{"compound": "Zr₂RuGa₃", "space_group": "P6₃/mmc, no. 194", "method": "r2SCAN", "EFG Vzz (Zr) [×10²¹ V/m²]": 2.50, "Zr quadrupolar asymmetry parameter ηQ": 0.00, "magnitude of the Zr quadrupole coupling constant [MHz]": 10.6, "highest NQR transition frequency for Zr [MHz]": 3.19, "EFG Vzz (Ru) [×10²¹ V/m²]": 4.82, "Ru quadrupolar asymmetry parameter ηQ": 0.00}
{"compound": "Ca₄Pd₃Ag", "space_group": "P4/mmm, no. 123", "method": "r2SCAN", "formation enthalpy [eV/atom]": -0.6}
{"compound": "Li₂HfS₃", "space_group": "C2/m, no. 12", "method": "r2SCAN", "elastic stiffness constant C46 [GPa]": -3.0}
{"compound": "Y₆PTe₅", "space_group": "C2/m, no. 12", "method": "r²SCAN+rVV10", "orbital-resolved DOS at EF for Y 4d (eV⁻¹ per Y atom)": 0.85, "orbital-resolved DOS at EF for P 3p (eV⁻¹ per P atom)": 0.021, "orbital-resolved DOS at EF for Te 5s (eV⁻¹ per Te atom)": 0.003, "orbital-resolved DOS at EF for Te 5p (eV⁻¹ per Te atom)": 0.060}